Within r²SCAN+rVV10, rhombohedral PuInNa₂I₆ (R3, No. 146) is found to have a Pu–I nearest-neighbor distance of 3.10 Å, a Na–I nearest-neighbor distance of 3.15 Å and an In–I nearest-neighbor distance of 3.34 Å.